Simulation summary

freestanding (001)-oriented tetragonal Hf0.5Zr0.5O2 (P42/nmc) thin film with a thickness of 6 cation layers, indices based on a 3.6 × 3.6 × 5.2 Å unit cell, layered Hf/Zr ordering, 1 adsorbed NH3 per face, 26 Å² surface cell by LDA on r2SCAN+rVV10 geometries (remark: not checked against measurements; the film left that phase as it relaxed, and what it became depends on the search) => surface excess energy per unit area relative to the parent crystal and gaseous NH3 at 0 K, averaged over both sides 0.510 J m⁻², excess energy over the bulk monoclinic (P21/c) polymorph and free NH3 molecules at 0 K 220.4 meV per cation, reaction energy per NH3 taken up by the bare film (negative if exothermic) -1.911 eV
reaction Ru(acac)3* → Ru(CH3C(O)CC(CH3)O)(acac)2* + H* on Al-terminated RuAl(100), acac: acetylacetonate by harmonic transition-state theory on RPBE//rev-vdW-DF2 (remark: close to its periodic image, so may depend on the cell's size; a much lower path may exist) => common logarithm of the rate constant of the back reaction in s⁻¹ per site, at 300 °C and unit coverages -28.9